Computed values

CuPt-ordered GaAlAs2, Mg-on-Al substitution; r2SCAN with HSE06 band edges; (0/−) level relative to the valence band maximum 0.04 eV; (0/−) level's depth below the conduction band minimum 1.67 eV
monoclinic HfO2 in No. 14, Nb–Ca defect pair (Nb_{Hf}–Ca_{Hf}); PBE0; (−/2−) level relative to the valence band maximum 4.66 eV; (2−/3−) level relative to the valence band maximum 5.44 eV